Calculated properties

r2SCAN+U predicts that Bi4CoFe3O12 (space group P1) has a bulk over shear modulus of 2.46, a longitudinal sound speed of 4.53 km/s, a transverse sound speed of 2.32 km/s, a mean sound speed of 2.60 km/s, a Debye temperature of 334 K and a minimum lattice thermal conductivity of 0.95 W/(m K). r²SCAN predicts that TeSO4 (space group Cc) has a bulk over shear modulus of 1.31, a longitudinal sound speed of 3.52 km/s, a transverse sound speed of 2.16 km/s, a mean sound speed of 2.39 km/s, a Debye temperature of 288 K and a minimum lattice thermal conductivity of 0.71 W/(m K). r²SCAN gives Ti4CoNi (space group P4/mmm) (remark: metallic, and in good metals electrons carry most of the heat) a bulk over shear modulus of 2.04, a longitudinal sound speed of 6.38 km/s, a transverse sound speed of 3.48 km/s, a mean sound speed of 3.88 km/s, a Debye temperature of 474 K and a minimum lattice thermal conductivity of 1.3 W/(m K). r²SCAN predicts that Ca2PtGa (space group P21/m) (remark: metallic, and in good metals electrons carry most of the heat) has a bulk over shear modulus of 2.64, a longitudinal sound speed of 3.61 km/s, a transverse sound speed of 1.81 km/s, a mean sound speed of 2.03 km/s, a Debye temperature of 207 K and a minimum lattice thermal conductivity of 0.47 W/(m K). r²SCAN gives Sc2NbCrC3 (space group Cmcm) (remark: metallic, and in good metals electrons carry most of the heat) a bulk over shear modulus of 1.59, a longitudinal sound speed of 8.23 km/s, a transverse sound speed of 4.81 km/s, a mean sound speed of 5.34 km/s, a Debye temperature of 682 K and a minimum lattice thermal conductivity of 1.8 W/(m K). r²SCAN gives BaIn2O4 (space group Fd-3m) a bulk over shear modulus of 4.94, a longitudinal sound speed of 4.92 km/s, a transverse sound speed of 1.96 km/s, a mean sound speed of 2.22 km/s, a Debye temperature of 262 K and a minimum lattice thermal conductivity of 0.77 W/(m K). r²SCAN gives TaZn2Ga (space group P4/mmm) (remark: metallic, and in good metals electrons carry most of the heat) a bulk over shear modulus of 1.64, a longitudinal sound speed of 5.02 km/s, a transverse sound speed of 2.91 km/s, a mean sound speed of 3.23 km/s, a Debye temperature of 391 K and a minimum lattice thermal conductivity of 1.0 W/(m K). r²SCAN gives MgAl2Ge2 (space group P-3m1) a bulk over shear modulus of 1.75, a longitudinal sound speed of 5.59 km/s, a transverse sound speed of 3.18 km/s, a mean sound speed of 3.54 km/s, a Debye temperature of 390 K and a minimum lattice thermal conductivity of 0.91 W/(m K). r²SCAN gives Sc2CuAg (space group Fm-3m) (remark: metallic, and in good metals electrons carry most of the heat) a bulk over shear modulus of 2.42, a longitudinal sound speed of 4.94 km/s, a transverse sound speed of 2.55 km/s, a mean sound speed of 2.86 km/s, a Debye temperature of 322 K and a minimum lattice thermal conductivity of 0.80 W/(m K). r²SCAN predicts that Ba3Mg2In7 (space group R-3m) (remark: metallic, and in good metals electrons carry most of the heat) has a bulk over shear modulus of 1.54, a longitudinal sound speed of 3.47 km/s, a transverse sound speed of 2.04 km/s, a mean sound speed of 2.27 km/s, a Debye temperature of 218 K and a minimum lattice thermal conductivity of 0.44 W/(m K). r²SCAN gives ScNbCo4 (space group F-43m) (remark: metallic, and in good metals electrons carry most of the heat) a bulk over shear modulus of 2.49, a longitudinal sound speed of 5.79 km/s, a transverse sound speed of 2.96 km/s, a mean sound speed of 3.32 km/s, a Debye temperature of 418 K and a minimum lattice thermal conductivity of 1.2 W/(m K). r²SCAN gives Ga8As7P (space group F-43m) a bulk over shear modulus of 1.52, a longitudinal sound speed of 5.20 km/s, a transverse sound speed of 3.08 km/s, a mean sound speed of 3.41 km/s, a Debye temperature of 360 K and a minimum lattice thermal conductivity of 0.80 W/(m K). r2SCAN+U gives Na2TiCl4 (space group Pbam) a bulk over shear modulus of 2.16, a longitudinal sound speed of 4.35 km/s, a transverse sound speed of 2.33 km/s, a mean sound speed of 2.60 km/s, a Debye temperature of 273 K and a minimum lattice thermal conductivity of 0.62 W/(m K). r2SCAN+U gives T′-La4Ni3O8 a bulk over shear modulus of 2.35, a longitudinal sound speed of 5.69 km/s, a transverse sound speed of 2.97 km/s, a mean sound speed of 3.32 km/s, a Debye temperature of 411 K and a minimum lattice thermal conductivity of 1.1 W/(m K). r²SCAN predicts that BaC4O4 (space group I4/mcm) has a bulk over shear modulus of 2.73, a longitudinal sound speed of 4.92 km/s, a transverse sound speed of 2.44 km/s, a mean sound speed of 2.74 km/s, a Debye temperature of 338 K and a minimum lattice thermal conductivity of 0.94 W/(m K). r²SCAN gives YPd4Ga6 (space group P-6m2) (remark: metallic, and in good metals electrons carry most of the heat) a bulk over shear modulus of 4.78, a longitudinal sound speed of 4.34 km/s, a transverse sound speed of 1.76 km/s, a mean sound speed of 1.99 km/s, a Debye temperature of 232 K and a minimum lattice thermal conductivity of 0.67 W/(m K).